FSG (SiOF) with 7 at.% F (modeled as Si36F8O68), reaction Si-O + HF → Si-F + H-O of one molecule with one Si-O bond, at one Si–O–Si linkage of 123°, 1.63 Å breaking bond selected for a low-energy final state, target Si bonded to 4 O, leaving O to 2 Si by transition-state theory on r²SCAN+rVV10 (remark: not checked against measurements; the glass is a bond-switching model; no tunnelling or back reaction) => log10 of the prefactor in s⁻¹ (including the zero-point term, 900 °C) 12.5
one Rh atom on a substrate-free 1H-MoS2 single layer with an isolated S vacancy in the upper atomic plane of S, deposited from above, final relaxed position, 80 atoms in the periodic sheet by r²SCAN+rVV10 => highest filled level relative to the vacuum (on the atom's side) -5.70 eV, lowest empty level relative to the vacuum (on the atom's side) -5.10 eV
InGaZnO4 in non-crystalline form, reaction In-O + H2O → In-OH + H-O of one molecule with one In-O bond, for the bond with the lowest-energy transition state found by PBE0-D3(BJ) on r²SCAN+rVV10 geometries (remark: barely checked against measurements; a learned potential made the glass; probably about 0.2 eV too low, to judge by coupled cluster on molecules; the search is unsure in glasses with a metal; the molecule may have easier ways to react; the attacked bond doesn't fully break; includes the molecule's move from another atom, where it may react more easily) => activation barrier (from the molecule's lowest state beside the bond) 0.13 eV
aqueous conversion of [Ti(C2H3O3)(OH)3(H2O)] (distorted octahedral, singlet, ligand bound by 1 alcohol OH and 1 carboxyl O, protonated at coordinated alcohol O) to [Ti(C2H2O3)(OH)2(H2O)] (trigonal bipyramidal, singlet, ligand bound by 1 alcohol O and 1 carboxyl O), balanced by liquid water; ligand, in any protonation state: glycolate by r²SCAN-D4/SMD//B3LYP-D4 with no outer waters (remark: not checked against measurements) => standard Gibbs energy change at 25 °C 1.7 kJ/mol
F-covered Rh(111) (1.0 F atoms per nm² on the terrace), etch step *RhF + *F → RhF2(g) (the Rh is an adatom, and takes F from the terrace), 0.99 nm² supercell by rev-vdW-DF2//r²SCAN+rVV10 (remark: not checked against measurements; its electronic state is in doubt; r2SCAN+rVV10's magnetism here may be an artefact; the open-shell product is less sure) => reaction energy (to the separated products) 3.08 eV, desorption energy of the gaseous product 3.32 eV
amorphous In-Ga-O with In:Ga = 1:5, In atom (neighbours O at 2.09, 2.10, 2.11, 2.18 and 2.24 Å; nearest metal Ga at 3.19 Å; 4.28 Å from the defect) at an O vacancy (charge +1; the missing O was bonded to 1 In and 3 Ga; nearest metals Ga at 1.9 Å, Ga at 2.2 Å, Ga at 2.3 Å, In at 2.5 Å and Ga at 3.4 Å) by LAK on r²SCAN geometries (remark: not checked against measurements; a learned potential made the glass; the isotropic part lacks core polarization; this form is never the stable one in HSE06) => isotropic ¹¹⁵In hyperfine coupling 95.0 MHz, principal ¹¹⁵In hyperfine value (smallest in size) 93.0 MHz, principal ¹¹⁵In hyperfine value (middle in size) 93.0 MHz, principal ¹¹⁵In hyperfine value (largest in size) 99.0 MHz
C in place of one Co atom 0.1 Å below the Co/Si-terminated CoSi(100) surface, C relaxes off the site by rev-vdW-DF2 (remark: this method missed its lab check on pure metals; the clean slab may be magnetic) => substitution energy (C taken from gaseous CH4 minus 2 H2, Co returned to ferromagnetic solid Co) 3.37 eV
reaction Ir(cyclo[CCH2CH2CHCHCH2CH2CH])(Cp)* → Ir(Cp)* + cyclo[CCH2CH2CHCHCH2CH2CH]* on Ir(211) by optB88-vdW//rev-vdW-DF2 (remark: the same calculation in rev-vdW-DF2 missed its lab check; the barrier may be far too high, as the path may not begin at the reactant's lowest pose) => activation barrier from the adsorbed reactant 0.94 eV